Calculated properties

According to PBEsol ΔSCF on r2SCAN+rVV10 geometries, a C atom (bonded to H, C and N; one of 2 alike) of intact adsorbed 1,3-dimethylimidazol-2-ylidene on bare Co(0001) surface (adsorbate coverage of 1.19 per nm²) (remark: its lab check passed, but had no case like this; the hole is probably overscreened in this small cell; a charge-transfer final state, so the main line may lie higher) has a C 1s BE (vs. EF, one-point calibration to experiment) of 285.90 eV.
According to HSE06 ΔSCF on r2SCAN+rVV10 geometries, a C atom (bonded to H, N and C) of intact adsorbed pyridine on clean diamond(100)-(2×1) surface with symmetric dimers (adsorbate coverage of 0.99 per nm²) has a C 1s binding energy (referenced to the vacuum level of the adsorbate-free surface, calibrated to one measured line) of 291.12 eV and a ΔBE(C 1s) vs. the substrate peak of 0.12 eV.
At the HSE06 ΔSCF on r2SCAN+rVV10 geometries level, a C atom (in C12H9Co2O6; bonded to 2 C and 2 Co) of reacted dicobalt hexacarbonyl tert-butylacetylene (split into C12H9Co2O6 (on N and Si) and H (on N)) on beta-Si3N4 (0001) (clean surface) (adsorbate coverage of 0.67 per nm²) (remark: its lab check passed, but had no case like this; the surface is metastable, as it has a lower form; other products may be lower) shows a C 1s binding energy (referenced to the vacuum level of the adsorbate-free surface, calibrated to one measured line) of 289.51 eV.
According to HSE06 ΔSCF on r2SCAN+rVV10 geometries, a C atom (in C2H6Ga; bonded to 3 H and Ga; one of 2 alike) of the adsorbed product of the step Si-H* + GaMe3 → Si-GaMe2* + CH4 on Si0.5Ge0.5(100)-(2×1), with one H on each dimer atom (coverage 0.82 per nm²) (remark: its lab check passed, but had no case like this; one random arrangement of the alloy; the product may have lower forms) has a C 1s binding energy (referenced to the vacuum level of the adsorbate-free surface, calibrated to one measured line) of 288.56 eV.
According to RPBE ΔSCF on r2SCAN+rVV10 geometries, a C atom (in C3H9Si; bonded to 3 H and Si, and to Ti of the surface) of reacted SiMe3(OMe) (split into C3H9Si (on Si and Ti) and CH3O (on Ti)) on bare C54-TiSi2(001) (coverage 0.64 per nm²) (remark: its lab check passed, but had no case like this; the thin slab distorts; the surface is metastable, as it has a lower form; other products may be lower) has a C 1s BE (vs. EF, one-point calibration to experiment) of 284.47 eV.
According to HSE06 ΔSCF on r2SCAN+rVV10 geometries, a C atom (in C4H10Al; bonded to 3 H and C; one of 2 alike) of the adsorbed product of the step O-H* + AlEt3 → O-AlEt2* + C2H6 on OH-terminated m-ZrO2(001) (7.5 bridging OH nm⁻²) (adsorbate coverage of 0.93 per nm²) (remark: its lab check passed, but had no case like this; the product may have lower forms) has a C 1s binding energy (referenced to the vacuum level of the adsorbate-free surface, calibrated to one measured line) of 289.21 eV.
At the PBEsol ΔSCF on r2SCAN+rVV10 geometries level, a C atom (in C10H9Co2O4; bonded to O and Co, and to Ir of the surface; one of 2 alike) of reacted dicobalt hexacarbonyl tert-butylacetylene (split into C10H9Co2O4 (on Ir), 2 × CO (on Ir) and H (on Ir)) on bare Ir(111) surface (adsorbate coverage of 0.63 per nm²) (remark: its lab check passed, but had no case like this; other products may be lower) shows a C 1s BE (vs. EF, one-point calibration to experiment) of 285.70 eV.
According to r2SCAN ΔSCF on r2SCAN+rVV10 geometries, a C atom (in C9H17N2Zr; bonded to H, 2 C and Zr; one of 5 alike) of the adsorbed product of the step N-H* + ZrCp(NMe2)3 → N-Zr(C5H5)(NMe2)2* + HNMe2 on AlN(10-10) with 1 ML of NH2 on Al and 1 ML of H on N (1 ML = one per top-layer atom of that element) (adsorbate coverage of 1.08 per nm²) (remark: its lab check passed, but had no case like this; the product may have lower forms) has a C 1s binding energy (referenced to the vacuum level of the adsorbate-free surface, calibrated to one measured line) of 288.48 eV.
According to r2SCAN ΔSCF on r2SCAN+rVV10 geometries, a surface C atom (bonded to 3 Si, and to C of the adsorbate; 0.1 Å above the adsorbate-free surface's top heavy atom) beside intact adsorbed acetylacetone (enol) on bare 4H-SiC(11-20) (coverage 0.93 per nm²) (remark: at best metastable, as a reacted form is lower) has a C 1s binding energy (referenced to the vacuum level of the adsorbate-free surface, calibrated to one measured line) of 288.90 eV, a ΔBE(C 1s) vs. the substrate peak of 1.09 eV, a C 1s BE shift from the substrate line (initial-state part only) of 1.08 eV and a screening component of the substrate-referenced carbon 1s binding-energy shift of 0.01 eV.
According to RPBE ΔSCF on r2SCAN+rVV10 geometries, a C atom (bonded to N and 3 C; one of 2 alike) of intact adsorbed SiH2(NHtBu)2 on Ru(0001), with a full layer of H in fcc hollows (coverage 0.63 per nm²) (remark: its lab check passed, but had no case like this; at best metastable, as a reacted form is lower; a charge-transfer final state, so the main line may lie higher) has a C 1s BE (vs. EF, one-point calibration to experiment) of 286.02 eV.
According to RPBE ΔSCF on r2SCAN+rVV10 geometries, a C atom (in C10H9Ru; bonded to H, 2 C and Ru; one of 9 alike) of the adsorbed product of the step RuCp2 → C10H9Ru* + H* (RuCp2 dissociates at a C-H bond of a ring) on (2×2) phase of fcc-site O on Pt(111) at 1/4 ML coverage (adsorbate coverage of 0.94 per nm²) (remark: its lab check passed, but had no case like this; the program warned about the relaxation's electronic state; the product may have lower forms) has a C 1s BE (vs. EF, one-point calibration to experiment) of 284.89 eV.
According to PBEsol ΔSCF on r2SCAN+rVV10 geometries, a C atom (bonded to 3 H and C; one of 6 alike) of intact adsorbed SiH2(NHtBu)2 on amorphous InGaZnO4 with 6.9 OH per nm² (coverage 0.43 per nm²) (remark: its lab check passed, but had no case like this; one small patch, and a learned potential made the glass; the surface is metastable, as it has a lower form; a bond of the surface opens) has a C 1s binding energy (referenced to the vacuum level of the adsorbate-free surface, calibrated to one measured line) of 289.70 eV.
At the RPBE ΔSCF on r2SCAN+rVV10 geometries level, a C atom (bonded to H, 2 C and Mg, and to Ta of the surface; C-C 1.57 to 1.63 Å, C-Mg 2.20 Å, C-surface Ta 2.38 Å; one of 2 alike) of intact adsorbed MgCp2 on bare cubic TaN(100), distorted (coverage 0.65 per nm²) (remark: its lab check passed, but had no case like this; the thin slab distorts; the surface is metastable, as it has a lower form; partly dissociated, with a bond stretched by over 18%; the slab is probably too thin, so it may be 0.4 eV off) shows a C 1s BE (vs. EF, one-point calibration to experiment) of 284.21 eV.
At the r2SCAN ΔSCF on r2SCAN+rVV10 geometries level, a C atom (in C6H10; bonded to 3 H and C; one of 2 alike) of reacted 3-hexyne (turned into C7H13 (with CH3 from the slab, on Si)) on a-SiO2 carrying 2.1 trimethylsilyloxy groups and 2.1 OH per square nanometre (adsorbate coverage of 0.69 per nm²) (remark: its lab check passed, but had no case like this; one small patch, and a learned potential made the glass; the surface is metastable, as it has a lower form; other products may be lower) shows a C 1s binding energy (referenced to the vacuum level of the adsorbate-free surface, calibrated to one measured line) of 289.52 eV.
According to HSE06 ΔSCF on r2SCAN+rVV10 geometries, a C atom (in C2H5; bonded to 3 H and C) of reacted AlEt3 (split into C4H10Al (on O) and C2H5 (on Zn)) on hydroxylated wurtzite ZnO(0001) (5.6 bridging OH/nm²) (adsorbate coverage of 0.92 per nm²) (remark: its lab check passed, but had no case like this; the slab has an unscreened polarization field; the slab's own field lowers the top's lines by roughly 0.2 eV against the substrate's; other products may be lower) has a C 1s binding energy (referenced to the vacuum level of the adsorbate-free surface, calibrated to one measured line) of 287.59 eV.
According to PBEsol ΔSCF on r2SCAN+rVV10 geometries, a C atom (in a molecule with no bond to the surface; bonded to 2 H and 2 C; one of 2 alike) of intact adsorbed BuPO3H2 on hydroxylated α-Al2O3(0001) (15.3 bridging OH/nm²) (adsorbate coverage of 0.73 per nm²) (remark: its lab check passed, but had no case like this) has a C 1s binding energy (referenced to the vacuum level of the adsorbate-free surface, calibrated to one measured line) of 289.81 eV.
According to RPBE ΔSCF on r2SCAN+rVV10 geometries, a C atom (bonded to H, 2 C and Co; one of 5 alike) of intact adsorbed CoCp(CO)2 on bare W(110) surface (adsorbate coverage of 0.88 per nm²) (remark: its lab check passed, but had no case like this; at best metastable, as a reacted form is lower) has a C 1s BE (vs. EF, one-point calibration to experiment) of 284.53 eV.
According to r2SCAN ΔSCF on r2SCAN+rVV10 geometries, a C atom (in C7H12HfNO; bonded to H, 2 C and Hf; one of 5 alike) of the adsorbed product of the step O-Hf(C5H5)(NMe2)2* + H2O → O-Hf(C5H5)(NMe2)(OH)* + HNMe2 (earlier: HfCp(NMe2)3 binds at O-H and loses NMe2 as HNMe2) on amorphous HfO2 with 6.7 OH per nm² (coverage 0.84 per nm²) (remark: its lab check passed, but had no case like this; one small patch, and a learned potential made the glass; the product may have lower forms) has a C 1s binding energy (referenced to the vacuum level of the adsorbate-free surface, calibrated to one measured line) of 289.27 eV.
According to PBEsol ΔSCF on r2SCAN+rVV10 geometries, a C atom (in CH3Cl2Si; bonded to 3 H and Si) of reacted SiMeCl3 (split into CH3Cl2Si (on Ti) and Cl (on Ti)) on clean TiN(100) (adsorbate coverage of 0.86 per nm²) (remark: its lab check passed, but had no case like this; other products may be lower; the hole is probably overscreened in this small cell; a charge-transfer final state, so the main line may lie higher) has a C 1s BE (vs. EF, one-point calibration to experiment) of 284.52 eV.
At the HSE06 ΔSCF on r2SCAN+rVV10 geometries level, a C atom (bonded to 3 H and C; one of 4 alike) of intact adsorbed Hf(NEtMe)4 on clean MgO(100) (adsorbate coverage of 0.71 per nm²) (remark: its lab check passed, but had no case like this) shows a C 1s binding energy (referenced to the vacuum level of the adsorbate-free surface, calibrated to one measured line) of 289.28 eV.
According to r2SCAN ΔSCF on r2SCAN+rVV10 geometries, a C atom (bonded to 2 H, C and Ru, and to Ru of the surface) of intact adsorbed (2,4-dimethylpentadienyl)(ethylcyclopentadienyl)ruthenium on clean RuAl(110) (adsorbate coverage of 1.00 per nm²) (remark: its lab check passed, but had no case like this; partly dissociated, with a bond stretched by over 18%) has a C 1s BE (vs. EF, one-point calibration to experiment) of 284.23 eV.
At the HSE06 ΔSCF on r2SCAN+rVV10 geometries level, a C atom (in C2H5O; bonded to 3 H and C) of reacted EtOH (split into C2H5O (on Y) and H (on O)) on bixbyite (Ia-3) Y2O3 with a hydroxylated (111) face carrying bridging OH at an areal density of 3.1 nm⁻² (adsorbate coverage of 0.52 per nm²) (remark: its lab check passed, but had no case like this; other products may be lower) shows a C 1s binding energy (referenced to the vacuum level of the adsorbate-free surface, calibrated to one measured line) of 289.07 eV.
According to PBEsol ΔSCF on r2SCAN+rVV10 geometries, a C atom (in C2H6N; bonded to 3 H and N; one of 2 alike) of the adsorbed product of the step Sn(NMe2)4 → Sn(NMe2)3* + NMe2* on bare Ge(100), with buckled dimers (p(2×2)) (coverage 0.78 per nm²) (remark: its lab check passed, but had no case like this; the product may have lower forms) has a C 1s binding energy (referenced to the vacuum level of the adsorbate-free surface, calibrated to one measured line) of 290.00 eV.
According to RPBE ΔSCF on r2SCAN+rVV10 geometries, a C atom (in CO; bonded to O, and to 3 Pd of the surface) of reacted W(CO)6 (split into C5O5W (on Pd) and CO (on Pd)) on bare Pd(111) surface (adsorbate coverage of 0.95 per nm²) (remark: its lab check passed, but had no case like this; other products may be lower) has a C 1s BE (vs. EF, one-point calibration to experiment) of 285.50 eV.
At the PBEsol ΔSCF on r2SCAN+rVV10 geometries level, a C atom (bonded to H, 2 C and Ru, and to Mo of the surface) of intact adsorbed Ru(EtCp)2 on bare Mo(110) surface (adsorbate coverage of 0.89 per nm²) (remark: its lab check passed, but had no case like this; partly dissociated, with a bond stretched by over 18%) shows a C 1s BE (vs. EF, one-point calibration to experiment) of 284.38 eV.
According to RPBE ΔSCF on r2SCAN+rVV10 geometries, a C atom (in C2H5Zn; bonded to 2 H, C and Zn) of the adsorbed product of the step ZnEt2 → ZnEt* + Et* on bare Cu(100) surface (adsorbate coverage of 0.99 per nm²) (remark: its lab check passed, but had no case like this; the product may have lower forms) has a C 1s BE (vs. EF, one-point calibration to experiment) of 283.24 eV.
At the HSE06 ΔSCF on r2SCAN+rVV10 geometries level, a C atom (in C6H18N3Sn; bonded to 3 H and N; one of 6 alike) of reacted Sn(NMe2)4 (split into C6H18FN3Sn (with F from the slab, with no bond to the surface) and C2H6N (on Si)) on silicon (100) surface in the 2×1 reconstruction with one fluorine atom bonded to each dimer atom (adsorbate coverage of 0.85 per nm²) (remark: its lab check passed, but had no case like this; other products may be lower) shows a C 1s binding energy (referenced to the vacuum level of the adsorbate-free surface, calibrated to one measured line) of 291.47 eV.
According to r2SCAN ΔSCF on r2SCAN+rVV10 geometries, a C atom (bonded to N and 2 C; C-N 1.37 Å, C-C 1.40 to 1.41 Å) of intact adsorbed benzotriazole on hydroxylated (001) surface of anatase TiO2 with 4.7 terminal OH groups per nm² (adsorbate coverage of 0.78 per nm²) (remark: its lab check passed, but had no case like this; the real surface's full reconstruction is left out) has a C 1s binding energy (referenced to the vacuum level of the adsorbate-free surface, calibrated to one measured line) of 291.25 eV.